First-principles data

[r2SCAN on geometries relaxed in each spin] gaseous Cr(C5H7O3)3 (C5H7O3 has SMILES COC(=O)C=C(C)[O-]), from the crystal with space group P-1, Z = 2 per primitive cell, hypothetical packing taken from the Al analogue: energy of the S = 1/2 state relative to the S = 3/2 state = 109 kJ/mol